{"compound": "aqueous [Co(C3H5NO2S)(H2O)3]", "system": "octahedral, quartet, ligand bound by 1 amine N, 1 carboxyl O and 1 thiol S; ligand, in any protonation state: L-cysteinate", "method": "B3LYP-D4/C-PCM with 12 explicit outer waters", "mean bond length from Co to the ligand's amine N [Å]": 2.140, "mean bond length from Co to the ligand's carboxyl O [Å]": 2.204, "mean bond length from Co to the ligand's thiol S [Å]": 2.445, "mean bond length from Co to water [Å]": 2.174, "number of hydrogen bonds donated to the outer waters": 7, "number of hydrogen bonds accepted from the outer waters": 7}
{"compound": "interstitial O in amorphous Ga-Zn oxide (Ga:Zn = 1:1)", "system": "at a site where it rests at charge 0 as a peroxide ion, with O bonded to Ga at 1.98 Å, Zn at 2.15 Å, and O bonded to Ga at 1.92 Å, Zn at 1.98 Å, Zn at 2.15 Å", "method": "HSE06 hybrid DFT", "remark": "a learned potential made the glass; not checked against measurements, and a related check on crystals missed; a single hole may be bound too weakly; one site in one model", "transition level below conduction band (0/-1) [eV]": 0.81, "transition level below conduction band (-1/-2) [eV]": 1.82, "transition level above valence band (0/-1) [eV]": 2.16, "transition level above valence band (-1/-2) [eV]": 1.14}
{"compound": "w-AlN:Gd with Gd at 16.7% of cation sites", "system": "(0001) thin film, in-plane biaxial strain -1%, one Al40Gd8N48 quasirandom supercell, homogeneous ferroelectric switching along the path through the planar h-BN-like configuration", "method": "r2SCAN meta-GGA", "spontaneous polarization (half the charge switched along c) [μC/cm²]": 126.0}
{"compound": "(-111)-oriented monoclinic HfO2 after surface hydroxylation (2.3 × 10¹⁴ terminal and 2.3 × 10¹⁴ bridging OH groups/cm²)", "system": "C atom (in C2F3O2; bonded to 2 O and C) of reacted CF3COOH (split into C2F3O2 (on Hf) and H (on O)), θ = 0.76 nm⁻²", "method": "r2SCAN ΔSCF on r2SCAN+rVV10 geometries", "remark": "its lab check passed, but had no case like this; other products may be lower; less sure, as electrons probably drifted into a level that the hole pulls down", "core-level C 1s binding energy (from the vacuum level of the adsorbate-free surface, calibrated to one measured line) [eV]": 294.29}
{"compound": "elementary step CH3C(O)CHC(CH2)O* + O* → CH2C(O)CHC(CH2)O* + OH* on Mo(321)", "method": "rev-vdW-DF2", "remark": "not checked against measurements", "reaction energy (each species adsorbed separately) [eV]": 0.41}
{"compound": "CaAu2Si2", "space_group": "I4/mmm", "system": "r2SCAN structure", "method": "LAK", "mean Fermi velocity [×10⁵ m/s]": 10.0}
{"compound": "amorphous SiO2 with 4.1 OH per nm²", "system": "reaction O-H* + Hf(MeCp)2Me2 → O-Hf(MeCp)2Me* + CH4 (Hf(MeCp)2Me2 = dimethylbis(methylcyclopentadienyl)hafnium) at a full inhibitor layer of (dimethylamino)trimethylsilane (bound by SiMe3(NMe2) + H* → SiC3H9* + C2H7N; 2.8 per nm²), less one molecule per cell,, 1.45 nm² cell, gas at 10 Pa", "method": "transition-state theory on HSE06-D3(BJ)//r2SCAN+rVV10", "remark": "not checked against measurements; one patch of a glass that a learned potential made; the slab has a lower form; with estimated vibrations", "Arrhenius activation energy of the reaction from the adsorbed state (250 °C) [eV]": 1.22, "log10 of the rate constant of the reaction from the adsorbed state in s⁻¹ (250 °C)": 0.5, "log10 of the reverse rate constant in s⁻¹ (250 °C)": -5.7, "log10 of the reaction probability per collision (250 °C)": -9.8}
{"compound": "interstitial Li in a-Si:H with 10 at.% H", "system": "EF at midgap", "method": "DD-PBE0 on r2SCAN geometries", "remark": "not checked against measurements; a learned potential made the glass", "most stable charge state [e]": 1}
{"compound": "RhSi", "space_group": "Pnma", "method": "r2SCAN+rVV10", "change in relaxed volume from rev-vdW-DF2's [%]": -2.0}
{"compound": "MeCHO adsorbed on bare TiN(100)", "system": "non-dissociative adsorption, θ = 0.86 nm⁻²", "method": "r2SCAN+rVV10", "net Bader charge on the adsorbate [e]": -0.99, "work function change on adsorption [eV]": 0.53}
{"compound": "Langmuir–Hinshelwood step cyclo[C(CHCH)CHCHCHCH](a) + O(a) → cyclo[C(CHC)CHCHCHCH](a) + OH(a) over Ru(10-11)", "method": "harmonic transition-state theory on optB88-vdW//rev-vdW-DF2", "remark": "the same calculation in rev-vdW-DF2 missed its lab check on barriers", "log10 of the forward rate constant in s⁻¹ (200 °C, per site at unit coverages)": -0.7, "log10 of the forward rate constant in s⁻¹ (300 °C, per site at unit coverages)": 1.8, "log10 of the forward rate constant in s⁻¹ (400 °C, per site at unit coverages)": 3.5, "log10 of the backward rate constant in s⁻¹ (300 °C, per site at unit coverages)": 3.4}
{"compound": "gas-phase conversion of SiHCl3 to SiCl3OCHO via protonolysis by HCOOH with release of H2", "method": "transition-state theory with Eckart tunneling on CCSD(T)//ωB97X-D3(BJ)", "remark": "the same calculation in ωB97M-V missed its lab check on rates", "log10 of the rate constant in cm³ molecule⁻¹ s⁻¹ (100 °C, high-pressure limit)": -29.3, "log10 of the rate constant in cm³ molecule⁻¹ s⁻¹ (200 °C, high-pressure limit)": -26.1, "log10 of the rate constant in cm³ molecule⁻¹ s⁻¹ (300 °C, high-pressure limit)": -24.1, "log10 of the rate constant in cm³ molecule⁻¹ s⁻¹ (400 °C, high-pressure limit)": -22.6}
{"compound": "V_O–H complex near the a-Al2O3/a-In3GaZn2O8 interface", "system": "0.4 Å into the a-Al2O3 from interface 1", "method": "r2SCAN meta-GGA", "remark": "one site in one model; a lower structure may be missing; the passivant doesn't stay bonded at the defect; includes a wider rearrangement of the stack; its depth differs with its charge; not checked against measurements", "binding energy (positive if bound) relative to a free H atom (Fermi level at the VBM of amorphous In3GaZn2O8) [eV]": 4.19, "binding energy (positive if bound) relative to a free H atom (Fermi level at mid-gap of amorphous In3GaZn2O8) [eV]": 3.60, "binding energy (positive if bound) relative to a free H atom (Fermi level at the CBM of amorphous In3GaZn2O8) [eV]": 3.01}
{"compound": "a-InGaZnO4 model prepared by cooling at 270 K/ps", "system": "Ga atom (neighbours O at 1.82, 1.87 and 1.91 Å; H at 1.55 Å; nearest metal Ga at 3.12 Å; 1.55 Å from the defect) at an O vacancy holding one H (charge -1; as H on metal; the missing O was bonded to 1 In, 1 Ga and 2 Zn; nearest metals Ga at 1.9 Å, Zn at 2.4 Å, Zn at 2.5 Å, In at 2.9 Å and Ga at 3.4 Å)", "method": "r2SCAN meta-GGA", "remark": "such values missed their lab check; a learned potential made the glass; it may ionize in a larger cell; metals trap two of the electrons, and in HSE06 such forms are almost never as stable as charge +1; the sign means little, as η is near 1", "quadrupole coupling C_Q of ⁷¹Ga [MHz]": -24.2, "field-gradient asymmetry η": 0.97}
{"compound": "Pd single atom + V_S(top) + V_S(bottom), nearest pair, in free-standing 1T-HfS2 monolayer", "method": "RPBE on r2SCAN+rVV10 geometries", "remark": "the same calculation in r2SCAN+rVV10 missed its lab check", "binding energy (at its deepest site, against the free atom, positive if bound) [eV]": 4.05, "energy relative to the free atom (at the transition state for passing through) [eV]": -2.50, "energy relative to an adatom on the pristine sheet (at its deepest site) [eV]": -1.54, "energy relative to an adatom on the pristine sheet (at the transition state for passing through) [eV]": 0.01}
{"compound": "clean (001) surface of C54-type TiSi2", "system": "bis(cyclopentadienyl)dihydridomolybdenum adsorbed, 1.57 nm² slab cell, gas phase at 10 Pa", "method": "transition-state theory on r2SCAN+rVV10", "remark": "not checked against measurements; the adsorbed molecule has a nearly broken bond; the slab has a lower form", "log10 of the equilibrium fractional coverage by the intact molecule, ignoring reactions (250 °C)": 0.0}
{"compound": "peroxide state of self-trapped holes (charge +2) in amorphous In-Ga oxide with cation ratio In:Ga = 1:1", "method": "DD-PBE0", "remark": "a learned potential made the glass; not checked against measurements, and a related check on crystals missed", "standard deviation over sites at the top of the valence band of the transition level (+2/0) [eV]": 0.26, "standard deviation over sites at the top of the valence band of the transition level above valence band (+2/0) [eV]": 0.20}
{"compound": "the reaction Ta(NH)I5* + H* → Ta(NH)I4* + HI* on N-terminated ε-TaN(10-11)", "method": "harmonic transition-state theory on r2SCAN+rVV10//rev-vdW-DF2", "remark": "the same calculation in rev-vdW-DF2 missed its lab check on barriers; the barrier may be far too high, as the path may not begin at the reactant's lowest pose; probably too high; only an estimate, as no saddle converged", "log10 of the backward rate constant in s⁻¹ (300 °C, per site at unit coverages)": -18.5}
{"compound": "amorphous Al2O3 with 7.2 OH per nm²", "system": "reaction [CHO2]* + MoO2Cl2 → Cl* + [CHO2]MoO2Cl* at a full inhibitor layer of HCOOH (bound by HCOOH + OH* → CHO2* + H2O; 4.5 per nm²), 1.11 nm² cell", "method": "optB88-vdW//r2SCAN+rVV10", "remark": "not checked against measurements; one patch of a glass that a learned potential made; other bonds change too; the slab has a lower form", "reaction energy (from the separated reactants to the adsorbed products) [eV]": -0.58}
{"compound": "Ir on W's site in amorphous Ru46W28N26", "system": "mean over sites", "method": "r2SCAN meta-GGA", "remark": "not checked against measurements; a learned potential made the glass; some hops end in hardly any well; only 2 sites gave a value; sites were chosen for an easy hop of the host's atom", "barrier to hop into a neighbouring W vacancy [eV]": 1.34, "activation energy of the vacancy hop relative to W's own (barrier difference less binding) [eV]": 0.08}
{"compound": "3C-SiC (F-43m) with As on 3.12% of the Si sites (1.5×10²¹ cm⁻³)", "system": "periodic array of neutral dopants, at the undoped r2SCAN lattice, no spin-orbit coupling", "method": "LAK on r2SCAN geometries", "remark": "not checked against measurements", "number of free electrons per dopant": 1}
{"compound": "W(110) with a top layer of composition W0.75Ir0.25", "method": "RPBE", "remark": "the added element's arrangement is assumed", "work function [eV]": 4.6}
{"compound": "dissociation of Nb(N(CH3)2)* into Nb* and N(CH3)2* on Si-terminated NbSi2(10-12)", "method": "rev-vdW-DF2", "remark": "this method missed its lab check", "activation barrier from the adsorbed reactant [eV]": 1.05}
{"compound": "gas-phase reaction Al(CH3CH(CH2)CH3)I2 → Al(CH3CHCH2)I2 + CH3", "method": "PBE0-D3(BJ)", "remark": "not checked against measurements", "reaction enthalpy at 298 K [kJ/mol]": 312.5, "reaction entropy at 298 K and 1 bar [J/(mol K)]": 169}